Computed values

| Compound | Space group | Case | Functional | Remark | Result |
|---|---|---|---|---|---|
| TaP | I41md | free-standing 1.14 nm thick (001) film, 8 atomic layers, unlike faces with the top one Ta-terminated, with 9 O atoms/nm² adsorbed in an ordered layer on the top face, 300 K, current along the more conductive in-plane <100> axis | PBEsol + non-self-consistent spin-orbit coupling on rescaled r2SCAN geometries | not checked against measurements | ballistic conductance per width 4.75 G₀/nm; ballistic conductance per cross-sectional area 0.325 ×10¹⁵ S/m²; ratio to the bulk's ballistic conductance per area 9.09; ratio to the bulk's conductivity (at the same constant relaxation time) 11.2 |
| TaAs | I41md | free-standing 1.17 nm thick (001) film, 8 atomic layers, unlike faces with the top one Ta-terminated, with 8.4 H atoms/nm² adsorbed in an ordered layer on the top face, 300 K, current along the more conductive in-plane <100> axis | r2SCAN meta-GGA | not checked against measurements | ballistic conductance per width (Fermi level shifted by -0.2 eV) 8.40 G₀/nm; ballistic conductance per width (Fermi level shifted by -0.1 eV) 8.01 G₀/nm; ballistic conductance per width (Fermi level shifted by +0.1 eV) 5.44 G₀/nm; ballistic conductance per width (Fermi level shifted by +0.2 eV) 4.72 G₀/nm |
| Ta$_2$Si (ditantalum silicide) | I4/mcm, #140 | freestanding 0.39 nm thick membrane with (101) surface orientation, made, 6 atomic layers, both faces Ta-terminated and cut 0.34 Å above the next Si layer, 300 K, current along [010] | r2SCAN meta-GGA | not checked against measurements | ballistic conductance per width 3.32 G₀/nm; ballistic conductance per cross-sectional area 0.658 ×10¹⁵ S/m²; ratio to the bulk's ballistic conductance per area 1.60; ratio to the bulk's conductivity (at the same constant relaxation time) 1.62 |
| Pt | Fm-3m | free-standing 1.13 nm thick (111) film, 5 atomic layers, with 7.5 H atoms/nm² adsorbed in an ordered layer on the top face, 300 K, current along [10-1] | r2SCAN on rescaled PBEsol geometries | not checked against measurements | ballistic conductance per width 23.8 G₀/nm; ballistic conductance per cross-sectional area 1.62 ×10¹⁵ S/m²; ratio to the bulk's ballistic conductance per area 0.797; ratio to the bulk's conductivity (at the same constant relaxation time) 0.523; ratio to the clean film's ballistic conductance (along the same crystal direction) 0.868 |
| WC (tungsten carbide) | P$\bar{6}$m2, #187 | freestanding 0.71 nm thick membrane with (0001) surface orientation, made, 5 atomic layers, both faces W-terminated, with 6.8 N atoms/nm² adsorbed in an ordered layer on the top face, 300 K, current along [11-20] | PBEsol + non-self-consistent spin-orbit coupling on rescaled r2SCAN geometries | not checked against measurements | ballistic conductance per width (Fermi level shifted by -0.2 eV) 7.28 G₀/nm; ballistic conductance per width (Fermi level shifted by -0.1 eV) 6.68 G₀/nm; ballistic conductance per width (Fermi level shifted by +0.1 eV) 5.00 G₀/nm; ballistic conductance per width (Fermi level shifted by +0.2 eV) 4.41 G₀/nm |
| Re | P63/mmc | free-standing 3.11 nm thick (10-10) film, 26 atomic layers, both faces Re-terminated and cut 0.80 Å above the next layer, 300 K, current along [1-210] | PBEsol on rescaled r2SCAN geometries | not checked against measurements | ballistic conductance per width (Fermi level shifted by -0.2 eV) 43.9 G₀/nm; ballistic conductance per width (Fermi level shifted by -0.1 eV) 40.4 G₀/nm; ballistic conductance per width (Fermi level shifted by +0.1 eV) 41.1 G₀/nm; ballistic conductance per width (Fermi level shifted by +0.2 eV) 41.0 G₀/nm |
| Pd2Si | P-62m | free-standing 1.68 nm thick (10-10) film, 21 atomic layers, both faces Pd-terminated and cut 0.34 Å above the next Si layer, 300 K, current along [0001] | r2SCAN meta-GGA | not checked against measurements | ballistic conductance per width (Fermi level shifted by -0.2 eV) 8.62 G₀/nm; ballistic conductance per width (Fermi level shifted by -0.1 eV) 7.29 G₀/nm; ballistic conductance per width (Fermi level shifted by +0.1 eV) 7.28 G₀/nm; ballistic conductance per width (Fermi level shifted by +0.2 eV) 7.79 G₀/nm |
| Pt$_2$Al$_3$ | P$\bar{3}$m1, #164 | freestanding 0.42 nm thick membrane with (01$\bar{1}$2) surface orientation, made, 6 atomic layers, 300 K, current along [01-1-1] | PBEsol + non-self-consistent spin-orbit coupling on rescaled r2SCAN geometries | not checked against measurements | ballistic conductance per width (Fermi level shifted by -0.2 eV) 2.32 G₀/nm; ballistic conductance per width (Fermi level shifted by -0.1 eV) 2.42 G₀/nm; ballistic conductance per width (Fermi level shifted by +0.1 eV) 2.43 G₀/nm; ballistic conductance per width (Fermi level shifted by +0.2 eV) 2.33 G₀/nm |
| ZrSi2 | Cmcm | free-standing 1.73 nm thick (010) film, 11 atomic layers, both faces Si-terminated and cut 2.14 Å above the next Zr layer, 300 K, current along [001] | PBEsol + non-self-consistent spin-orbit coupling on rescaled r2SCAN geometries | not checked against measurements | ballistic conductance per width 11.7 G₀/nm; ballistic conductance per cross-sectional area 0.529 ×10¹⁵ S/m²; ratio to the bulk's ballistic conductance per area 1.40; ratio to the bulk's conductivity (at the same constant relaxation time) 1.13 |
| HfSi$_2$ (hafnium disilicide) | Cmcm, #63 | freestanding 1.82 nm thick membrane with (001) surface orientation, made, 10 atomic layers, 300 K, current along [1-10] | RPBE on rescaled r2SCAN geometries | not checked against measurements | ballistic conductance per width (Fermi level shifted by -0.2 eV) 5.86 G₀/nm; ballistic conductance per width (Fermi level shifted by -0.1 eV) 5.46 G₀/nm; ballistic conductance per width (Fermi level shifted by +0.1 eV) 2.78 G₀/nm; ballistic conductance per width (Fermi level shifted by +0.2 eV) 1.86 G₀/nm |
| CuAl$_2$ (copper dialuminide) | I4/mcm, #140 | freestanding 0.8 nm thick membrane with (100) surface orientation, made, 8 atomic layers, both faces Al-terminated and cut 1.09 Å above the next Al layer, with 3.5 O atoms/nm² adsorbed in an ordered layer on the top face, 300 K, current along [010] | RPBE on rescaled r2SCAN geometries | not checked against measurements; partly reconstructed from the ideal cut | ballistic conductance per width 5.55 G₀/nm; ballistic conductance per cross-sectional area 0.527 ×10¹⁵ S/m²; ratio to the bulk's ballistic conductance per area 0.559; ratio to the bulk's conductivity (at the same constant relaxation time) 0.438; ratio to the clean film's ballistic conductance (along the same crystal direction) 0.719 |
| AuAl$_2$ (purple plague) | Fm$\bar{3}$m, #225 | freestanding 1.49 nm thick membrane with (110) surface orientation, made, 7 atomic layers, 300 K, current along [1-10] | PBEsol on rescaled r2SCAN geometries | not checked against measurements | ballistic conductance per width (Fermi level shifted by -0.2 eV) 13.4 G₀/nm; ballistic conductance per width (Fermi level shifted by -0.1 eV) 13.3 G₀/nm; ballistic conductance per width (Fermi level shifted by +0.1 eV) 12.9 G₀/nm; ballistic conductance per width (Fermi level shifted by +0.2 eV) 12.0 G₀/nm |